K2BaCaSb2 in Pmc21, #26; r²SCAN+rVV10; computed smallest direct gap: 1.61 eV; bandgap calculated with spin–orbit coupling (SOC): 1.46 eV
Cs3AsTe3 in C2/m, #12; DFT-HSE06; computed smallest direct gap: 1.94 eV; bandgap calculated with spin–orbit coupling (SOC): 1.80 eV; computed direct gap Eg,dir with spin-orbit coupling included: 1.84 eV
Y2GeCl2 in R-3m, #166; DFT-HSE06; computed smallest direct gap: 1.03 eV; bandgap calculated with spin–orbit coupling (SOC): 0.44 eV
Au2(Se2O5)(SeO3)2 in C2/c, #15; DFT-HSE06; computed smallest direct gap: 3.26 eV; bandgap calculated with spin–orbit coupling (SOC): 3.07 eV; computed direct gap Eg,dir with spin-orbit coupling included: 3.34 eV
Tl3Pr2AcS6 in C2/m, #12; DFT-HSE06 (remark: 4f levels left out); computed smallest direct gap: 2.86 eV; bandgap calculated with spin–orbit coupling (SOC): 2.37 eV; computed direct gap Eg,dir with spin-orbit coupling included: 2.73 eV
Fr2AuSbCl6 in Fm-3m; DFT-HSE06; computed smallest direct gap: 2.29 eV; bandgap calculated with spin–orbit coupling (SOC): 0.84 eV; computed direct gap Eg,dir with spin-orbit coupling included: 2.18 eV
NaLiMn(CO3)(PO4) in P21; DFT-HSE06; computed smallest direct gap: 2.88 eV
K2MoCl2F4 in C2/m, #12; DFT-HSE06; computed smallest direct gap: 2.55 eV
CsCaScBr6 in P312, #149; DFT-HSE06; computed smallest direct gap: 4.93 eV; bandgap calculated with spin–orbit coupling (SOC): 4.75 eV; computed direct gap Eg,dir with spin-orbit coupling included: 4.79 eV
KLuCuS3 in Cmcm, #63; DFT-HSE06; computed smallest direct gap: 0.73 eV
AgAl5Te8 in F-43m, #216; DFT-HSE06; computed smallest direct gap: 0.81 eV; bandgap calculated with spin–orbit coupling (SOC): 0.54 eV; computed direct gap Eg,dir with spin-orbit coupling included: 0.60 eV
C8H10KNO6S in P-1; DFT-HSE06; computed smallest direct gap: 4.72 eV; bandgap calculated with spin–orbit coupling (SOC): 4.65 eV
CdCrO3 in P-1; DFT-HSE06; computed smallest direct gap: 2.09 eV
KBaTaS4 in P21/m, #11; r²SCAN+rVV10; computed smallest direct gap: 2.85 eV; bandgap calculated with spin–orbit coupling (SOC): 2.85 eV
Ag2PdCl4 in Cmce; DFT-HSE06; computed smallest direct gap: 2.43 eV; bandgap calculated with spin–orbit coupling (SOC): 2.31 eV
Cs4ZnP2 in R-3m, #166; r²SCAN+rVV10; computed smallest direct gap: 1.47 eV